Simulation summary

compound, case, method, remark, result
clean TiN(100) surface, "surface Ti atom (bonded to 5 N, and to C of the adsorbate; 0.1 Å above the adsorbate-free surface's top heavy atom) beside intact adsorbed butanal, coverage 0.86 per nm²", r2SCAN+rVV10, -, smallest bond length d(Ti–N) 2.11 angstrom; longest Ti–N bond length 2.18 angstrom; d(Ti–C_ads) 2.26 angstrom
(0001) surface of β-Si3N4 with NH2 and NH coverages of 6.0 and 6.0 nm⁻², "Ti atom (in C4H14N3Ti; bonded to 3 N, and to N of the surface) of the adsorbed product of the step N-Ti(NMe2)3* + NH3 → N-Ti(NH2)(NMe2)2* + HNMe2 (earlier: Ti(NMe2)4 binds at N-H and loses NMe2 as HNMe2), coverage 0.67 per nm²", r2SCAN+rVV10, the product may have lower forms, smallest bond length d(Ti–N) 1.89 angstrom; longest Ti–N bond length 1.92 angstrom; adsorbate–substrate bond distance d(Ti–N) 1.93 angstrom; height h above the top non-H atom of the adsorbate-free slab 1.9 angstrom